Computed values

Compound; Symmetry; System; Theory; Remark; Energy of formation [eV]
Cd3Zn2S2Te3; Cm, #8; neutral S-on-Te antisite defect (next to 4 Cd), 30-atom host supercell, chemical potentials taken from the elemental phases; PET-OMat-S (machine-learned potential); -; -0.77
GaAl3N2As2; Pm, #6; neutral vacancy on the Ga sublattice, 32-atom host supercell, chemical potentials taken from the elemental phases; hybrid DFT (HSE06); doubtful: it includes the strain energy of another functional's geometry; 3.35
Cu4In3AlO8; C2/m; neutral In vacancy (site 1 of 2), 32-atom cell, from the pure elements; DFT (r2SCAN); -; 5.57
CrSi2; Fddd, #70; neutral Cr-on-Si antisite defect, 36-atom host supercell, Si-rich regime; DFT (PBEsol); -; 2.94
TaVW4; P4/mmm, #123; neutral vacancy on the W sublattice (next to 4 Ta, 1 V and 9 W), 24-atom host supercell, chemical potentials taken from the elemental phases; DFT (PBEsol); -; 3.95
Ba5Sr4; I4/mmm, #139; neutral vacancy on the Ba sublattice (next to 8 Ba), 27-atom host supercell, Ba-rich regime; DFT (r2SCAN); -; 1.05
Mo2Zn9Al3; P-3m1, #164; neutral Al-on-Zn antisite defect (next to 2 Al, 2 Mo and 6 Zn), 42-atom host supercell, chemical potentials taken from the elemental phases; DFT-LDA; doubtful: it includes the strain energy of another functional's geometry; -0.12
MoPt9In2; P4/mmm, #123; neutral vacancy on the Pt sublattice (site 2 of 4), 24-atom host supercell, chemical potentials taken from the elemental phases; BEEF-vdW; doubtful: it includes the strain energy of another functional's geometry; 0.50